{"compound": "wet-etch step in which aqueous F⁻ breaks the Si-N bond of the SiCN cluster model SiF3-N(CH3)2", "system": "3 further explicit waters, etchant at 1 mol/L, associative path", "method": "ωB97M-V/C-PCM//B3LYP-D4", "remark": "this method missed its lab check; in ωB97M-V/SMD it lies below a neighboring minimum, so is no barrier from that side", "first transition-state free energy referenced to the reactants at infinite separation (silicon–fluorine bond formation, 25 °C) [kJ mol⁻¹]": 42.5, "ΔG of TS2 vs. separated reactants (Si–O formation, 25 °C) [kJ mol⁻¹]": 7.0, "ΔG(separated reactants → TS3) at 25 °C with 3 H transfers in TS3 [kJ mol⁻¹]": 6.7}
{"compound": "amorphous In-Ga-Zn oxide (In:Ga:Zn = 3:1:1)", "system": "O atom (neighbours Zn at 2.07 Å (which has 4 O), In at 2.10 Å (5 O), In at 2.27 Å (4 O), In at 2.29 Å (6 O); 1.7 Å from the defect) at an O vacancy (charge +2; the missing O was bonded to 2 In and 2 Zn; nearest metals In at 2.0 Å, In at 2.2 Å, Zn at 2.6 Å, Zn at 2.9 Å and Zn at 3.1 Å), 1 eV broadening, energy scale calibrated to ZnO's measured peak", "method": "LAK with a full core hole on r2SCAN geometries", "remark": "such values missed their lab check; a learned potential made the glass; includes a lasting rearrangement of the glass", "onset energy of the oxygen K-edge NEXAFS spectrum at the 0.25 Mb level [eV]": 531.12, "center of mass of the O K-edge XAS spectrum between 528 and 548 eV [eV]": 538.26, "photon energy of the 1st of 4 absorption maxima at the oxygen K edge [eV]": 532.6, "O K-edge NEXAFS peak energy (2nd peak out of 4) [eV]": 535.1, "position of the 3rd of 4 oxygen K-edge X-ray absorption peaks [eV]": 539.3, "location of the 4th of 4 maxima in the O K-edge absorption cross-section [eV]": 544.7}
{"compound": "Ge(100)-(2×1) where each dimer bears one OH on one atom and one H on the other, the OH all on the same side of the row", "system": "recoil ejection of H from the surface, kick along the outward normal to the H atom, which has 1 H-Ge bond to the surface and lies 0.66 Å below the highest atom, 1.28 nm² cell at 0 K, one trajectory after a recoil of 3.303 eV", "method": "r2SCAN molecular dynamics", "highest force resisting the escape of H from the surface [eV/Å]": 2.66, "outward normal displacement of H at peak force [Å]": 0.53, "exit angle relative to the surface normal as the hydrogen breaks free [deg]": 28, "tangential kinetic energy of the hydrogen atom as it breaks free of the surface [eV]": 0.05, "kinetic energy in the slab upon escape of the hydrogen atom [eV]": 0.03, "largest slab-atom displacement at the moment the ejected H comes clear [Å]": 0.04}
{"compound": "wurtzite GaN", "space_group": "P63mc", "system": "As on N's site next to Fe on Ga's site, charge 0, spin 5/2, about C3v symmetry, nucleus: Ga with 4 N at 1.93 to 1.97 Å, 2.89 Å from the atom with the most spin, mean of 3 alike", "method": "r2SCAN on HSE06 geometries", "remark": "the isotropic part lacks core polarization; in a test radical the isotropic part was over 25% off the all-electron value", "⁶⁹Ga isotropic hyperfine coupling [MHz]": 5.93, "anisotropic part (A∥ − a_iso)/2 of the ⁶⁹Ga hyperfine interaction [MHz]": 0.81}
{"compound": "GaMe3 adsorbed on bare Re(0001)", "system": "coverage 0.95 per nm², intact", "method": "vdW-DF2", "remark": "the same calculation in r2SCAN+rVV10 missed its lab check; at best metastable, as a reacted form is lower in r2SCAN+rVV10", "adsorption energy, negative when adsorption is favourable [eV]": -0.56}
{"compound": "interstitial H in amorphous In-Mg oxide (In:Mg = 5:1)", "system": "mean over sites", "method": "HSE", "remark": "a learned potential made the glass; not checked against measurements; some of its traps are shallow in r2SCAN, and may ionise in a larger cell", "reaction energy ΔE for converting the hydride to OH beside two trapped electrons in the -1 charge state [eV]": -0.43}
{"compound": "the reaction Ir(acac)2* + O* → Ir(acac)* + CH3C(O)2CHC(CH3)O* on Ir(100)", "system": "acac: acetylacetonate", "method": "rev-vdW-DF2", "remark": "this method puts whole depositions too far uphill", "ΔE_rxn (species adsorbed separately) [eV]": -0.04}
{"compound": "clean InAs(110)", "system": "neutral Ga atom on In's site, 1.57 nm² cell", "method": "RPBE//r2SCAN+rVV10", "remark": "r2SCAN+rVV10 missed its lab check", "segregation energy, 6th atomic layer → first (top) atomic layer (negative = favourable) [eV]": 0.05, "ΔE_seg from layer 6 to layer 2, negative when the atom prefers layer 2 [eV]": 0.01, "subsurface segregation energy from layer 6 to layer 3, negative if favored [eV]": -0.02, "E_seg, 6th → 4th layer (negative if favorable) [eV]": 0.00}
{"compound": "unmodified TiN (100) surface", "system": "ordered monolayer of the phosphonic acid C6H2F5O3P (R-PO(OH)2 → RPO3H* + ½ H2, R = pentafluorophenyl), 3.2 molecules per nm², 2 per cell", "method": "optB88-vdW on rev-vdW-DF2 geometries", "remark": "not checked against measurements; noisy by about 0.05 eV", "surface work function prior to functionalisation [eV]": 3.19}
{"compound": "amorphous oxide of Ga and Zn in the atomic ratio 1:2", "system": "O atom (bonded to 1 Ga and 3 Zn; 3.63 Å from the defect) at interstitial H (charge -1; as a hydroxyl; nearest metals Zn at 2.5 Å, Zn at 2.6 Å, Ga at 2.7 Å, Zn at 2.7 Å and Ga at 2.7 Å)", "method": "r²SCAN", "remark": "such values missed their lab check; a learned potential made the glass; metals trap two of the electrons, and in HSE06 such forms are almost never as stable as charge +1; includes a lasting rearrangement of the glass", "¹⁷O NMR quadrupolar coupling parameter C_Q [MHz]": 3.31, "electric-field-gradient (EFG) asymmetry η": 0.72}
{"compound": "the aqueous cleavage of the Si-P bond of SiF3-PH2 (a cluster model of phosphorus-doped silicon) by HF", "system": "3 further explicit waters, etchant at 1 mol/L, associative path", "method": "PBE0-D3(BJ)/SMD//B3LYP-D4", "remark": "this method missed its lab check; the change with temperature is unreliable", "log₁₀(k_TST/s⁻¹) per bond (80 °C, [etchant] = 1 M)": 5.8}
{"compound": "a-HfO2 surface at a coverage of 6.7 OH/nm²", "system": "band of the O-H stretch of weakly hydrogen-bonded OH bonded to two Hf (the higher in wavenumber of 2 such; one mode per cell) at the reacting site before the step O-HfCl3* + H2O → O-HfCl2(OH)* + HCl (earlier: HfCl4 binds at O-H and loses Cl as HCl), 1.2 nm² cell", "method": "r2SCAN+rVV10", "remark": "not checked against measurements; one small patch, and a learned potential made the glass", "IIR per cell (E ⊥ surface) [km/mol]": 2.1}